Calculated properties

ReV (space group P21/m, monoclinic) / r2SCAN / volume: 13.9 Å3/atom